First-principles data

compound; space group; method; remark; energy relative to the P2/c order [meV/atom]
InTaO4; Pnc2; DFT (PBEsol); -; 29.15
ordered NbAl0.5Ga0.5; Fdd2; r2SCAN meta-GGA; doubtful; -15.31
cobalt nickel aluminum silicide CoNiAlSi2; Cm; HSE12s; doubtful: it includes the strain energy of another functional's geometry; 7.526
gallium tantalum oxide GaTaO4; Pnc2; SevenNet-l3i5 (machine-learned potential); -; 23.61